Q: What does r2SCAN + SOC give for valence-band holes in ZnAlAsS (#160)?
A: The thermoelectric power at 300 K and a carrier density of 1e+18 cm⁻³ is 419 μV/K, the thermoelectric power at 300 K and a carrier density of 1e+19 cm⁻³ is 233 μV/K, the thermoelectric power at 300 K and a carrier density of 1e+20 cm⁻³ is 106 μV/K and the thermoelectric power at 300 K and a carrier density of 1e+21 cm⁻³ is 43 μV/K.